Simulation summary

rhombohedral TlLaSe₂ [R3̄m]; mBJ (remark: doubtful); me* 4.10 m_0
rock-salt RbF [Fm-3m]; PBEsol+D3(BJ); calculated smallest direct gap 5.976 eV [experimental value: band gap = 10.3 eV (NaCl structure)]
rhombohedral barium hexafluoroiridate(IV) [R3̄m], +3% uniaxial strain along [11-20]; LDA; net magnetization 0.12 μB per atom
monoclinic Al₂InP₃ [C2/m], at 1 GPa; SCAN (remark: doubtful); orientationally averaged effective hole mass (harmonic average) 0.363 m_0